Simulation summary

[HSE06 (partly with r2SCAN force constants) + T-matrix and Boltzmann transport] Si, Er_Si center, charge state -1, off-center Er, free-carrier scattering neglected, defect concentration 1×10²⁰ cm⁻³ (remark: the same calculation in r2SCAN missed its lab check on dopants that give free carriers; from a small supercell, whose images affect the defect strongly; rough, as an atom is too loosely held to be harmonic): mean phonon-defect scattering rate from the force-constant change alone (1 THz) = 0.94 ns⁻¹, mean phonon-defect scattering rate from the force-constant change alone (1.5 THz) = 14 ns⁻¹, mean phonon-defect scattering rate from the force-constant change alone (2 THz) = 400 ns⁻¹, mean phonon-defect scattering rate from the force-constant change alone (3 THz) = 94 ns⁻¹, mean phonon-defect scattering rate from the force-constant change alone (4 THz) = 180 ns⁻¹, mean phonon-defect scattering rate from the force-constant change alone (6 THz) = 150 ns⁻¹
[HSE06 on r2SCAN+rVV10 geometries] free-standing (110) slab of monoclinic (P21/c) Hf0.5Zr0.5O2 with 4 cation layers, Hf planes alternating with Zr planes, no capping or adsorbates (remark: this method missed its lab check; the k-mesh can miss a band edge): ionisation energy (from the bulk band edge, mean of both faces) = 6.87 eV
[CCSD(T)//ωB97X-D3(BJ)] the gas-phase ion-pair formation e⁻ + Hf(NH2)2 → Hf(NH2)⁺ + NH2⁻ + e⁻ (remark: not checked against measurements; the spin-orbit correction may lower a closed shell slightly too much): thermochemical threshold energy at 0 K = 10.07 eV
[r2SCAN] corundum (Al2O3), O_i–Ga_Al pair, charge 0, atom: O with 1 O at 1.46 Å and 2 Al at 1.84 to 1.91 Å, part of the defect: Bader charge of O (ground state) = -0.89 e, change in the Bader charge of O (from the perfect crystal) = 0.79 e
[RPBE//rev-vdW-DF2] reaction RhCp(CO)2* → Rh(cyclo[CCHCHCHCH])(CO)2* + H* on Rh(111) precovered with 5.7 CO per nm², cell cross-section 1.57 nm^2 (remark: this method puts whole depositions too far uphill): reaction energy (each species adsorbed separately) = 0.27 eV
[r2SCAN+rVV10//rev-vdW-DF2] reaction Al(CH3)3* → Al(CH3)2* + CH3* on Al-terminated θ-CuAl2(001) precovered with 2.2 hfac per nm², 1.83 nm² cell, hfac: hexafluoroacetylacetonate (remark: the same calculation in rev-vdW-DF2 missed its lab check on clean surfaces' barriers; the surface itself rearranges; counts from the reactant's rearranged layer; the search may have missed a lower arrangement of the layer; it binds differently on the clean surface; the clean surface's cell may differ in width): energy of the transition state less that on the clean surface, both relative to the gas = 0.81 eV
[rev-vdW-DF2//r2SCAN+rVV10] Cu2O(100) with 5.6 bridging OH per nm² (a model of copper's native oxide), reaction O-[C3H9Si]* + HfCl4 → O-HfCl3* + [C3H9Si]Cl at a full inhibitor layer of (dimethylamino)trimethylsilane (bound by SiMe3(NMe2) + H* → SiC3H9* + C2H7N; 2.8 per nm²), 1.43 nm² cell (remark: not checked against measurements): transition-state energy (relative to the separated reactants) = 1.95 eV, activation barrier (from the adsorbed state) = 2.28 eV
[RPBE] NiSi (Pnma), MnP structure, setting with c > a > b, under uniaxial compressive stress along [001] (remark: not well converged with the k-mesh, so an early peak may not be real): true compressive stress (at 0.8% compressive strain) = 0.97 GPa, true compressive stress (at 2% compressive strain) = 2.47 GPa, true compressive stress (at 4% compressive strain) = 4.67 GPa, true compressive stress (at 6% compressive strain) = 6.90 GPa, true compressive stress (at 8% compressive strain) = 8.20 GPa, true compressive stress (at 9% compressive strain) = 8.23 GPa
[ωB97M-V//ωB97X-D3(BJ)] gas-phase dissociation SiMe(NCO)⁻ → SiMe⁻ + NCO (remark: not checked against measurements): dissociation energy at 0 K = 4.92 eV
[r2SCAN+rVV10] SiH4 adsorbed on fluorinated wurtzite ZnO(10-10), with 11.9 F per nm², coverage 0.75 per nm², intact (remark: the surface is metastable, as it has a lower form): net Bader charge on the adsorbate = 0.07 e, vacuum level shift on adsorption = -0.29 eV
[HISS] missing oxygen atom in a low-density amorphous InGaZnO4 network of 5.53 g/cm³, simulation cell of 168 atoms, sample ID 4 (remark: a learned potential made the glass; not checked against measurements; corrected for the glass's own relaxation): long-range migration barrier from the deepest site (charge +2) = 1.49 eV
[DLPNO-CCSD(T)/CBS//B3LYP-D4 plus ωB97M-V/SMD solvation] W–O bond cleavage in WO2(OH)-OWO2OH (a cluster model of WO3) by OH⁻ in aqueous solution, microsolvated by 3 additional H2O, c(etchant) = 1 mol/L, bond hydrolysis (remark: this method missed its lab check; includes the metal's uptake of water; the metal may hold too few waters; forms with a further bridge, which can be much lower, were left out): Gibbs energy of the reactant complex relative to the separated reactants (25 °C) = -117.5 kJ/mol, Gibbs energy of the transition state relative to the separated reactants (W-O breaks, 25 °C) = -57.4 kJ/mol, Gibbs energy of the product complex relative to the separated reactants (25 °C) = -67.1 kJ/mol
[ωB97M-V//r2SCAN+rVV10] Si0.5Ge0.5(100)-(2×1) with its dimer atoms each bearing one H, etch step (*Ge)2Ge(OH)2 + H2O(g) + H2O(g) → (*Ge)Ge(OH)3 + *GeH + H2O(g) (H2O breaking the Ge-Ge back bond, with a second H2O as the proton's relay; once the site has reacted with 1 H2O), 1.22 nm^2 surface supercell (remark: not checked against measurements; one random arrangement of the alloy): co-adsorption energy of both molecules before reaction (negative if bound) = -1.03 eV, reaction energy (from the separated reactants to the separated products) = 0.27 eV, reaction energy (from the separated reactants to the separated products, at the best site found) = 0.12 eV, reaction energy (from the separated reactants to the adsorbed products, before desorption) = -0.24 eV, desorption energy of the gaseous product = 0.51 eV
[r2SCAN] fluorite-type CoSi2, P_Si center (remark: not checked against measurements): relaxation volume = -1.1 Å³, slope of the formation energy with tensile biaxial strain in the (001) plane = 11 meV/%, slope of the formation energy with tensile strain under uniaxial stress along [100] = 3 meV/%
[RPBE//rev-vdW-DF2] Ir(CH2CHCH2)2(CH2CHCH)* dissociation into Ir(CH2CHCH2)2* and CH2CHCH* on the Al/Ir-terminated IrAl(110) surface (remark: this method puts whole depositions too far uphill; a bond is so stretched that an adsorbate may be little more than its pieces): reaction energy (each species adsorbed separately) = -0.15 eV
[harmonic transition-state theory on RPBE//rev-vdW-DF2] H2(ads) → 2 H(ads) on Ni(111) (remark: it probably has a faster way to split): log10 of the forward rate constant in s⁻¹ (200 °C) = 12.9, log10 of the forward rate constant in s⁻¹ (300 °C) = 13.0, log10 of the forward rate constant in s⁻¹ (400 °C) = 13.0, log10 of the backward rate constant in s⁻¹ (300 °C, per site at unit coverages) = 7.3, log10 of the reaction probability per collision from the gas (300 °C) = -1.4
[r2SCAN] polar orthorhombic (Pca21) HfO2 with Ba on 3.12% of the cation sites and compensating vacancies on 1.56% of the O sites, (111) thin film, in-plane biaxial strain -1%, one Hf31BaO63 quasirandom supercell, homogeneous ferroelectric switching along the polar/spacer layer-exchange path (remark: not checked against measurements; the saddle didn't fully converge): switching barrier = 71.5 meV per formula unit
[a collision-limit estimate on PBE0-D3(BJ)] gas-phase reaction [InH2(NMe2)]2 → 2 InH2(NMe2) (remark: not checked against measurements): log10 of an upper bound on the high-pressure rate constant in s⁻¹ (200 °C) = -1.5, log10 of an upper bound on the high-pressure rate constant in s⁻¹ (300 °C) = 2.1, log10 of an upper bound on the high-pressure rate constant in s⁻¹ (400 °C) = 4.7
[ωB97M-V//ωB97X-D3(BJ)] gas-phase reaction Al(CH3CH(CH3)O)(CH3)2 + Si(OH)(CH3)(OSiH3)2 → Al(OSi(CH3)(OSiH3)2)(CH3CH(CH3)O)(CH3) + CH4, second reactant: a molecular model of a silanol beside a methyl; surface modeled: a low-k organosilicate (remark: not checked against measurements; the new group bends back onto the metal, which a surface may not allow): reaction enthalpy at 298 K = -181.9 kJ/mol, Gibbs energy of reaction at 100 °C and 1 bar = -139.4 kJ/mol, Gibbs energy of reaction at 200 °C and 1 bar = -128.7 kJ/mol, Gibbs energy of reaction at 300 °C and 1 bar = -118.0 kJ/mol, Gibbs energy of reaction at 400 °C and 1 bar = -107.3 kJ/mol
[ωB97X-D3(BJ)] gaseous SnH2(iPr)⁺, singlet, cation of: dihydrido(isopropyl)tin: zero-point energy = 2.900 eV
[r2SCAN] diamond-cubic Ge (Fd-3m), S on Ge's site next to interstitial O, at the measured lattice, charge 0 (remark: such values missed their lab check; one k-point can split like atoms by about 0.3 eV): initial-state Ge 2p binding-energy shift from the perfect crystal (mean over 2 atoms 3.7 Å from the defect's centre) = 0.15 eV, initial-state Ge 2p binding-energy shift from the perfect crystal (one atom 3.8 Å from the defect's centre) = 0.03 eV, initial-state Ge 2p binding-energy shift from the perfect crystal (one atom 4.0 Å from the defect's centre) = -0.29 eV, initial-state Ge 2p binding-energy shift from the perfect crystal (one atom 4.2 Å from the defect's centre) = -0.14 eV, initial-state Ge 2p binding-energy shift from the perfect crystal (one atom 4.3 Å from the defect's centre) = -0.01 eV, initial-state Ge 2p binding-energy shift from the perfect crystal (one atom 4.4 Å from the defect's centre) = -0.28 eV
[r2SCAN+rVV10] Cu_4/ML-WS2 (ML = monolayer), lowest-energy structure lying parallel to the surface: shortest Cu-Cu distance within the cluster = 2.27 Å, shortest distance to a surface S atom = 2.20 Å, net Bader charge on the cluster = 0.52 e, net Hirshfeld spin moment on the cluster = 0.0 μB, adhesion energy against the free cluster frozen in this shape (positive if bound) = 2.49 eV
[PBEsol on HSE06 geometries] monoclinic HfO2, Y_Hf center, charge 0, spin 1/2, about C1 symmetry, nucleus: Hf with 7 O at 2.05 to 2.25 Å, 3.52 Å from the atom with the most spin (remark: a lower, rearranged state exists; the isotropic part lacks core polarization): isotropic ¹⁷⁷Hf hyperfine coupling a = -3.87 MHz, axial ¹⁷⁷Hf hyperfine coupling b (A∥ = a + 2b) = -0.05 MHz
[r2SCAN ΔSCF on r2SCAN+rVV10 geometries] amorphous SiO2 with 4.1 OH groups/nm², N atom (in C11H24N3Zr; bonded to 2 C and Zr; N-C 1.44 to 1.45 Å, N-Zr 2.04 Å) of reacted ZrCp(NMe2)3 (turned into C11H24N3Zr (with H from the slab, on O)), coverage = 0.69/nm2 (remark: not checked against measurements; one small patch, and a learned potential made the glass; the surface is metastable, as it has a lower form; other products may be lower): core-level N 1s binding-energy shift (relative to N bonded to 2 C and Zr in gaseous ZrCp(NMe2)3) = 0.39 eV, initial-state part of the N 1s shift (relative to N bonded to 2 C and Zr in gaseous ZrCp(NMe2)3) = 0.92 eV, final-state (screening) part of the N 1s shift (relative to N bonded to 2 C and Zr in gaseous ZrCp(NMe2)3) = -0.53 eV